Simulation summary

According to HSE06, a TaNb9(101) slab (P4/mmm) (12.8 Å film) has a density of states within about 0.2 eV of the Fermi level of 0.862 states/eV per atom.